Relaxed structures from a DFT study of these cases:
- an inhibitor layer of aniline (bound by aniline → C6H6N* + ½ H2) on bare W(110)
- a full inhibitor layer of aniline (bound by aniline → C6H6N* + ½ H2) on bare W(110)

They can include metastable forms and reference structures, such as a clean host or a free molecule. Learned potentials proposed many of the starting structures, and made any amorphous part.

A slab (C48H48N8W84), relaxed in r2SCAN+rVV10 with the first 42 atoms held:
188
Lattice="12.9382 0 0 -5.9863 11.47 0 0 0 25" pbc="T T F"
W 3.862 0.273 6
W 11.586 0.819 6
W 6.373 1.365 6
W 1.159 1.912 6
W 8.883 2.458 6
W 3.669 3.004 6
W -1.545 3.55 6
W 6.179 4.096 6
W 0.965 4.643 6
W 8.69 5.189 6
W 3.476 5.735 6
W -1.738 6.281 6
W 5.986 6.827 6
W 0.772 7.374 6
W 8.497 7.92 6
W 3.283 8.466 6
W -1.931 9.012 6
W 5.793 9.558 6
W 0.579 10.104 6
W -4.635 10.651 6
W 3.09 11.197 6
W 0 0 8.235
W 7.724 0.546 8.235
W 2.51 1.092 8.235
W 10.235 1.639 8.235
W 5.021 2.185 8.235
W -0.193 2.731 8.235
W 7.531 3.277 8.235
W 2.317 3.823 8.235
W 10.042 4.37 8.235
W 4.828 4.916 8.235
W -0.386 5.462 8.235
W 7.338 6.008 8.235
W 2.124 6.554 8.235
W -3.09 7.101 8.235
W 4.635 7.647 8.235
W -0.579 8.193 8.235
W 7.145 8.739 8.235
W 1.931 9.285 8.235
W -3.283 9.832 8.235
W 4.441 10.378 8.235
W -0.772 10.924 8.235
W 3.866 0.281 10.437
W 11.602 0.808 10.424
W 0.988 4.639 10.437
W 8.477 7.904 10.443
W 6.389 1.387 10.493
W 1.167 1.905 10.468
W 8.903 2.479 10.504
W 3.688 3.008 10.474
W -1.548 3.533 10.485
W 6.192 4.105 10.509
W 8.696 5.158 10.491
W 3.472 5.725 10.48
W -1.737 6.268 10.456
W 5.977 6.815 10.477
W 0.774 7.385 10.499
W 3.254 8.443 10.454
W -1.925 9.017 10.484
W 5.778 9.546 10.451
W 0.572 10.113 10.509
W -4.626 10.649 10.455
W 3.078 11.193 10.485
W 4.366 10.303 12.535
W 2.541 1.139 12.65
W -0.204 2.656 12.561
W -0.437 5.413 12.635
W -3.114 7.066 12.619
W 4.619 7.629 12.641
W -3.324 9.932 12.591
W 6.967 11.393 12.65
W 7.778 0.551 12.683
W 10.257 1.564 12.746
W 5.028 2.213 12.657
W 2.287 3.817 12.686
W 4.747 4.965 12.699
W 7.335 6.1 12.735
W 2.014 6.542 12.661
W -0.736 8.165 12.691
W 7.079 8.765 12.653
W -0.743 11.003 12.681
W 7.582 3.234 12.796
W 10.057 4.377 12.797
W 1.906 9.246 12.815
H 8.275 7.527 13.609
H -1.645 9.699 13.637
H 12.058 1.307 13.674
H 1.285 5.173 13.743
N 0.919 10.693 14.02
H 1.01 1.868 14.301
N 1.831 2.506 14.365
N 5.847 3.124 14.4
N 4.619 6.292 14.408
N -1.983 7.521 14.405
N 6.833 9.988 14.426
N 8.866 3.772 14.49
H 6.105 4.121 14.489
N 1.772 7.815 14.465
H -3.472 10.621 14.626
C -1.276 5.208 14.665
H 0.824 7.482 14.651
H 5.877 9.822 14.731
C 10.093 1.722 14.898
H 3.727 6.254 14.891
C 6.983 6.255 14.907
H 8.511 4.572 15.008
H -2.361 8.28 14.966
H -0.585 3.24 15.211
C -1.634 6.452 15.247
H 4.335 1.044 15.316
C 9.428 2.854 15.407
C 5.658 6.351 15.368
C 0.821 10.672 15.435
H 11.293 0.049 15.507
H -0.454 8.956 15.541
H 3.529 9.638 15.471
C -3.923 10.137 15.517
C -0.844 4.228 15.581
H 3.254 4.408 15.636
H 9.012 6.372 15.611
C 7.639 9.936 15.572
H 8.035 0.934 15.691
C 5.674 2.675 15.745
C 1.991 2.686 15.762
C 2.342 7.876 15.775
C 10.73 0.908 15.85
C 7.969 6.374 15.902
C 4.848 1.604 16.095
C 0.094 9.694 16.11
C 7.495 0.149 16.197
H 0.738 0.996 16.212
C 3.206 8.889 16.189
C 2.728 3.736 16.304
H 1.212 6.161 16.399
H 6.91 4.242 16.499
C 1.331 1.804 16.626
C -1.633 6.659 16.628
H -2.087 10.237 16.587
C 5.349 6.453 16.721
C 1.877 6.956 16.719
C -3.148 10.048 16.66
C 9.395 3.133 16.775
C 6.292 3.398 16.761
C 7.057 9.675 16.814
C -0.753 4.451 16.947
H 5.994 9.473 16.862
H 4.313 6.463 17.026
H -1.982 7.609 17.02
H 8.928 4.046 17.125
C 10.709 1.175 17.211
C 7.68 6.491 17.259
C 4.645 1.299 17.43
C -1.183 5.661 17.475
C 3.542 9.004 17.531
C 0.104 9.626 17.497
C 7.5 0.08 17.578
H -0.388 3.667 17.593
H 3.965 0.504 17.697
C 10.028 2.295 17.677
C 2.808 3.889 17.68
C 6.356 6.517 17.673
H 4.146 9.845 17.85
H 11.236 0.523 17.9
C -3.73 9.782 17.894
C 1.406 1.969 17.999
H 8.492 6.572 17.974
H -0.437 8.827 17.993
C 7.831 9.61 17.963
H 8.043 0.829 18.136
C 6.101 3.077 18.094
H 3.419 4.683 18.085
C 2.217 7.08 18.058
C 0.821 10.547 18.24
C 5.266 2.026 18.436
C 2.144 3.019 18.535
H -1.162 5.829 18.547
C 3.051 8.11 18.474
H 0.881 1.274 18.645
H 10.012 2.532 18.735
H 6.098 6.592 18.724
H 1.814 6.37 18.772
H -3.117 9.737 18.787
H 6.598 3.666 18.857
H 7.352 9.396 18.912
H 0.836 10.488 19.322
H 5.089 1.774 19.476
H 3.297 8.231 19.522
H 2.22 3.145 19.609

A slab (C48H48N8W84), relaxed in r2SCAN+rVV10 with the first 42 atoms held:
188
Lattice="12.9382 0 0 -5.9863 11.47 0 0 0 25" pbc="T T F"
W 3.862 0.273 6
W 11.586 0.819 6
W 6.373 1.365 6
W 1.159 1.912 6
W 8.883 2.458 6
W 3.669 3.004 6
W -1.545 3.55 6
W 6.179 4.096 6
W 0.965 4.643 6
W 8.69 5.189 6
W 3.476 5.735 6
W -1.738 6.281 6
W 5.986 6.827 6
W 0.772 7.374 6
W 8.497 7.92 6
W 3.283 8.466 6
W -1.931 9.012 6
W 5.793 9.558 6
W 0.579 10.104 6
W -4.635 10.651 6
W 3.09 11.197 6
W 0 0 8.235
W 7.724 0.546 8.235
W 2.51 1.092 8.235
W 10.235 1.639 8.235
W 5.021 2.185 8.235
W -0.193 2.731 8.235
W 7.531 3.277 8.235
W 2.317 3.823 8.235
W 10.042 4.37 8.235
W 4.828 4.916 8.235
W -0.386 5.462 8.235
W 7.338 6.008 8.235
W 2.124 6.554 8.235
W -3.09 7.101 8.235
W 4.635 7.647 8.235
W -0.579 8.193 8.235
W 7.145 8.739 8.235
W 1.931 9.285 8.235
W -3.283 9.832 8.235
W 4.441 10.378 8.235
W -0.772 10.924 8.235
W 11.605 0.805 10.436
W 0.967 4.647 10.425
W -1.743 6.278 10.443
W 3.856 0.292 10.453
W 6.391 1.38 10.495
W 1.162 1.912 10.479
W 8.896 2.46 10.498
W 3.678 3.011 10.475
W -1.549 3.533 10.471
W 6.198 4.104 10.497
W 8.702 5.164 10.486
W 3.473 5.725 10.479
W 5.985 6.819 10.478
W 0.778 7.38 10.491
W 8.485 7.904 10.456
W 3.266 8.439 10.463
W -1.928 9.022 10.462
W 5.786 9.552 10.46
W 0.58 10.111 10.494
W -4.625 10.656 10.465
W 3.079 11.186 10.496
W 5.072 2.217 12.64
W -0.204 2.695 12.583
W -0.434 5.389 12.622
W -3.073 7.072 12.645
W 4.635 7.639 12.646
W -0.703 8.217 12.633
W -3.275 9.932 12.56
W 4.388 10.31 12.553
W -0.789 10.971 12.637
W 7.76 0.512 12.707
W 2.516 1.163 12.719
W 10.239 1.554 12.742
W 2.286 3.839 12.655
W 10.015 4.37 12.721
W 4.768 4.984 12.668
W 7.345 6.105 12.738
W 2.013 6.529 12.665
W 7.091 8.784 12.668
W -5.933 11.445 12.683
W 7.566 3.246 12.772
W 1.942 9.219 12.816
H 8.293 7.548 13.607
H 12.058 1.329 13.678
H 0.282 9.908 13.985
H 0.233 5.646 14.331
N 0.995 10.766 14.257
N 2.659 2.609 14.416
N 4.625 6.253 14.407
N -1.793 7.664 14.42
N 6.891 10.009 14.444
N 5.869 3.043 14.457
N 8.931 3.825 14.46
H 6.098 4.045 14.536
N 1.81 7.768 14.484
H 3.621 2.904 14.574
H -3.367 10.548 14.647
H 0.84 7.526 14.681
H 5.936 9.856 14.757
C 10.114 1.754 14.893
C -0.823 5.488 14.942
H 3.73 6.188 14.881
C 6.986 6.27 14.903
H -2.2 8.459 14.905
H 8.558 4.624 14.966
H 4.452 0.903 15.415
C 9.469 2.902 15.387
C 5.661 6.331 15.368
C -1.471 6.677 15.365
H 11.246 0.041 15.527
H 3.581 9.579 15.464
C -3.859 10.124 15.547
H 0.831 0.951 15.558
H -0.135 3.57 15.615
H 9.018 6.428 15.594
C 7.701 9.932 15.588
C 2.129 2.638 15.74
H -0.307 9.012 15.745
C 0.941 10.757 15.682
C 5.703 2.612 15.808
C 2.383 7.835 15.798
C 10.701 0.917 15.856
C -0.608 4.493 15.915
C 7.976 6.403 15.893
H 8.117 1.039 15.968
C 4.902 1.528 16.182
C 1.253 1.682 16.234
H 3.32 4.359 16.223
C 3.252 8.847 16.197
C 0.218 9.755 16.332
C 7.589 0.235 16.453
H 6.887 4.234 16.534
H 1.22 6.15 16.467
C 2.63 3.614 16.609
H -2.039 10.246 16.641
C 5.354 6.423 16.723
C -1.805 6.859 16.706
C -3.102 10.061 16.702
C 9.406 3.182 16.752
C 6.269 3.395 16.814
C 1.905 6.938 16.76
C 7.109 9.666 16.824
H 6.046 9.457 16.86
H 4.322 6.4 17.04
H -2.314 7.768 17.002
H 8.953 4.105 17.092
C 10.622 1.169 17.218
C -0.935 4.686 17.246
C 7.687 6.507 17.251
C 4.632 1.299 17.521
C 3.591 8.984 17.537
C 0.949 1.658 17.592
C -1.509 5.885 17.65
C 9.974 2.312 17.668
C 6.365 6.508 17.669
C 0.184 9.676 17.714
C 7.548 0.154 17.837
H 3.954 0.505 17.799
H 4.202 9.824 17.841
H 11.068 0.48 17.926
C -3.697 9.803 17.933
H 0.296 0.883 17.966
C 2.326 3.586 17.956
H -0.736 3.898 17.957
H 8.498 6.601 17.965
C 7.868 9.606 17.982
C 2.252 7.08 18.096
C 6.021 3.14 18.152
H -0.36 8.864 18.183
H 8.055 0.911 18.417
C 5.181 2.098 18.513
C 1.495 2.591 18.462
C 3.095 8.108 18.495
C 0.864 10.612 18.478
H 2.771 4.321 18.615
H 9.924 2.538 18.728
H -1.75 6.058 18.694
H 6.11 6.575 18.721
H 1.832 6.395 18.824
H -3.093 9.771 18.833
H 6.472 3.779 18.904
H 7.379 9.39 18.926
H 1.273 2.547 19.522
H 3.342 8.247 19.541
H 4.949 1.908 19.554
H 0.845 10.557 19.56

A slab (C48H48N8W84), relaxed in r2SCAN+rVV10 with the first 42 atoms held:
188
Lattice="12.9382 0 0 -5.9863 11.47 0 0 0 25" pbc="T T F"
W 3.862 0.273 6
W 11.586 0.819 6
W 6.373 1.365 6
W 1.159 1.912 6
W 8.883 2.458 6
W 3.669 3.004 6
W -1.545 3.55 6
W 6.179 4.096 6
W 0.965 4.643 6
W 8.69 5.189 6
W 3.476 5.735 6
W -1.738 6.281 6
W 5.986 6.827 6
W 0.772 7.374 6
W 8.497 7.92 6
W 3.283 8.466 6
W -1.931 9.012 6
W 5.793 9.558 6
W 0.579 10.104 6
W -4.635 10.651 6
W 3.09 11.197 6
W 0 0 8.235
W 7.724 0.546 8.235
W 2.51 1.092 8.235
W 10.235 1.639 8.235
W 5.021 2.185 8.235
W -0.193 2.731 8.235
W 7.531 3.277 8.235
W 2.317 3.823 8.235
W 10.042 4.37 8.235
W 4.828 4.916 8.235
W -0.386 5.462 8.235
W 7.338 6.008 8.235
W 2.124 6.554 8.235
W -3.09 7.101 8.235
W 4.635 7.647 8.235
W -0.579 8.193 8.235
W 7.145 8.739 8.235
W 1.931 9.285 8.235
W -3.283 9.832 8.235
W 4.441 10.378 8.235
W -0.772 10.924 8.235
W 3.485 5.727 10.442
W -1.757 6.268 10.444
W 3.865 0.275 10.496
W 11.614 0.826 10.458
W 6.368 1.366 10.507
W 1.145 1.893 10.462
W 8.871 2.448 10.486
W 3.667 2.993 10.479
W -1.549 3.553 10.483
W 6.177 4.098 10.467
W 0.949 4.629 10.459
W 8.69 5.189 10.49
W 5.984 6.827 10.471
W 0.758 7.36 10.46
W 8.511 7.914 10.48
W 3.267 8.464 10.457
W -1.927 9.021 10.475
W 5.796 9.559 10.465
W 0.592 10.133 10.501
W -4.614 10.668 10.471
W 3.088 11.194 10.48
W 2.307 3.862 12.532
W -0.596 8.163 12.54
W 10.258 1.599 12.613
W 7.452 3.26 12.643
W 2.065 6.53 12.6
W 7.107 8.798 12.581
W 4.384 10.286 12.569
W 0.041 0.023 12.699
W 2.512 1.028 12.7
W 4.966 2.261 12.7
W -0.227 2.732 12.717
W 9.96 4.414 12.679
W 4.762 4.906 12.678
W -0.446 5.418 12.685
W 7.326 6.067 12.749
W -3.121 7.117 12.715
W 4.616 7.591 12.662
W 2.001 9.209 12.706
W -3.197 9.832 12.694
W -0.679 10.879 12.688
W 7.801 0.536 12.809
H 6.307 7.55 13.634
H 11.948 1.4 13.799
N 8.731 3.635 14.335
H 5.663 9.585 14.262
N 6.535 10.167 14.316
N 3.729 1.382 14.429
N -0.108 4.166 14.429
N 4.592 6.176 14.409
H 0.764 7.376 14.402
N 1.711 7.796 14.407
C 9.285 1.28 14.539
N -3.365 8.49 14.46
N 0.553 11.366 14.541
H 4.079 0.44 14.614
H 0.893 4.252 14.628
H -4.344 8.354 14.71
H 6.063 2.618 14.906
H 8.434 4.405 14.93
H 3.692 6.124 14.875
H 0.798 10.429 14.853
H 4.03 10.778 14.947
C 6.96 6.032 14.95
H -0.676 8.667 15.002
C 9.117 2.552 15.135
H 3.119 3.931 15.188
H -1.803 5.99 15.344
C 9.815 0.286 15.385
C 5.616 6.102 15.385
H 0.889 0.648 15.612
C 6.525 0.675 15.743
C 3.424 1.875 15.722
C -0.707 4.202 15.734
H 8.964 6.073 15.736
C -2.704 8.66 15.713
C 6.737 10.293 15.71
C 6.262 2.041 15.813
C 2.088 7.708 15.773
H 3.261 9.485 15.833
C -1.322 8.708 15.878
C 3.13 3.204 16.001
C 7.907 6.052 15.988
C -1.521 5.268 16.104
H 0.946 5.912 16.069
H 5.678 8.466 16.119
C -5.541 11.379 16.271
H 0.374 2.493 16.423
C 2.85 8.679 16.417
C 9.321 2.755 16.501
C 1.547 6.673 16.549
C 6.175 9.327 16.552
H -2.255 11.391 16.572
C 10.076 0.484 16.722
C -0.274 3.308 16.711
C 5.256 6.121 16.731
C 3.509 0.963 16.783
H 8.373 8.694 16.768
C 6.847 0.035 16.944
H 9.112 3.724 16.931
C -3.494 8.754 16.864
H 1.168 10.472 16.911
C 6.249 2.714 17.021
H 6.022 3.77 17.024
H 4.209 6.174 17.003
C -0.765 8.823 17.145
C 9.782 1.723 17.287
C 2.961 3.61 17.32
C 7.566 6.064 17.343
H 0.305 8.807 17.258
H 4.512 11.165 17.326
C -1.87 5.458 17.435
H 2.752 4.647 17.525
C 0.497 0.045 17.651
C 6.234 6.087 17.717
H -2.453 6.329 17.706
C 3.003 8.658 17.798
C 1.685 6.665 17.929
C 6.264 9.45 17.928
C -0.629 3.495 18.039
H 0.989 0.909 18.074
C 3.366 1.382 18.092
H 8.347 6.067 18.094
C -2.938 8.906 18.124
C 6.828 0.7 18.159
C 6.513 2.05 18.21
H 9.931 1.884 18.348
C -1.56 8.942 18.277
H 3.563 9.452 18.275
C 3.086 2.715 18.372
C -1.424 4.574 18.41
H 1.196 5.884 18.499
C 6.887 10.561 18.488
C 2.413 7.663 18.567
H 5.84 8.676 18.556
H -0.272 2.796 18.787
H 5.947 6.082 18.763
H 3.473 0.655 18.89
H -3.597 8.982 18.981
H 7.08 0.153 19.062
H 6.489 2.585 19.152
H -1.102 9.045 19.253
H 2.978 3.057 19.395
H -1.683 4.734 19.451
H 2.512 7.67 19.646
H 6.94 10.678 19.565

A slab (C18H18N3W84), relaxed in r2SCAN+rVV10 with the first 42 atoms held:
123
Lattice="12.9382 0 0 -5.9863 11.47 0 0 0 25" pbc="T T F"
W 3.862 0.273 6
W 11.586 0.819 6
W 6.373 1.365 6
W 1.159 1.912 6
W 8.883 2.458 6
W 3.669 3.004 6
W -1.545 3.55 6
W 6.179 4.096 6
W 0.965 4.643 6
W 8.69 5.189 6
W 3.476 5.735 6
W -1.738 6.281 6
W 5.986 6.827 6
W 0.772 7.374 6
W 8.497 7.92 6
W 3.283 8.466 6
W -1.931 9.012 6
W 5.793 9.558 6
W 0.579 10.104 6
W -4.635 10.651 6
W 3.09 11.197 6
W 0 0 8.235
W 7.724 0.546 8.235
W 2.51 1.092 8.235
W 10.235 1.639 8.235
W 5.021 2.185 8.235
W -0.193 2.731 8.235
W 7.531 3.277 8.235
W 2.317 3.823 8.235
W 10.042 4.37 8.235
W 4.828 4.916 8.235
W -0.386 5.462 8.235
W 7.338 6.008 8.235
W 2.124 6.554 8.235
W -3.09 7.101 8.235
W 4.635 7.647 8.235
W -0.579 8.193 8.235
W 7.145 8.739 8.235
W 1.931 9.285 8.235
W -3.283 9.832 8.235
W 4.441 10.378 8.235
W -0.772 10.924 8.235
W 3.871 0.277 10.444
W 0.756 7.402 10.443
W 0.59 10.103 10.433
W 3.116 11.165 10.421
W 11.59 0.839 10.464
W 6.355 1.363 10.464
W 1.151 1.922 10.531
W 8.883 2.453 10.478
W 3.639 3.013 10.483
W -1.555 3.557 10.451
W 6.205 4.081 10.473
W 0.963 4.647 10.497
W 8.69 5.174 10.464
W 3.462 5.743 10.489
W -1.747 6.295 10.465
W 5.999 6.814 10.469
W 8.493 7.916 10.484
W 3.289 8.445 10.451
W -1.924 9.032 10.48
W 5.809 9.551 10.516
W -4.629 10.662 10.502
W 7.849 0.521 12.591
W 10.254 1.694 12.603
W 10.016 4.364 12.612
W 4.854 4.859 12.637
W -0.442 5.53 12.576
W -3.091 7.13 12.621
W -3.278 9.823 12.635
W 4.413 10.411 12.582
W 2.635 1.065 12.708
W 5.033 2.155 12.656
W -0.195 2.791 12.699
W 7.522 3.263 12.72
W 7.368 5.996 12.719
W 2.054 6.558 12.669
W 4.635 7.615 12.723
W -0.618 8.235 12.654
W 7.103 8.734 12.699
W 1.931 9.237 12.672
W -0.683 10.93 12.704
W 12.8 0.026 12.827
W 2.276 3.912 12.867
N 6.276 2.117 14.372
N 2.667 5.568 14.43
N 1.008 3.104 14.464
C 6.617 0.715 14.552
C 4.048 5.973 14.591
C -5.083 10.367 14.614
C -3.731 11.031 14.591
C 1.019 1.698 14.682
C 0.099 9.768 14.721
C 2.47 10.518 14.692
C 8.035 0.451 14.755
C 2.301 1.023 14.824
C 4.981 4.885 14.825
C 5.844 7.648 14.843
C 1.529 9.436 14.845
C -0.378 11.153 14.838
C 6.398 5.218 14.876
C 6.846 6.573 14.918
C 4.426 7.346 14.889
C -0.216 1.047 15.019
H 7.895 9.331 14.962
H 3.494 10.334 15.039
H -0.577 9.007 15.129
H -2.952 10.483 15.128
C 6.688 11.11 15.071
H 6.053 2.605 15.24
H 0.615 3.65 15.226
H 8.636 1.176 15.296
H 11.873 1.647 15.33
H 7.074 4.476 15.29
H 2.131 5.555 15.295
H 6.107 8.573 15.341
H 4.605 4.019 15.361
H 7.769 6.779 15.447
H 3.74 8.005 15.406
H 3.003 1.433 15.545
H 1.792 8.582 15.46
H 5.847 10.601 15.521
H -1.225 11.395 15.472
